Calculated properties

| Crystal | Space group | System | Method | Remark | Isotropic ¹³C hyperfine coupling a [MHz] | Axial ¹³C hyperfine coupling b (A∥ = a + 2b) [MHz] | Net spin on the atom (in its Voronoi cell) [electrons] |
|---|---|---|---|---|---|---|---|
| 3C-SiC | F-43m | Au on Si's site, 3C polytype, charge +1, spin 1, about C1 symmetry, nucleus: C with 3 Si at 1.86 to 1.89 Å and 1 Au at 2.11 Å, 3.46 Å from the atom with the most spin | PBEsol on HSE06 geometries | the ground state is unsure | 8.83 | 10.7 | 0.255 |
| diamond (C) | - | point defect Re_C, charge 0, spin 1/2, about D2d symmetry, nucleus: C with 4 C at 1.51 to 1.56 Å, 2.58 Å from the atom with the most spin, mean of 4 alike | PBEsol on HSE06 geometries | - | 46.7 | 3.10 | 0.027 |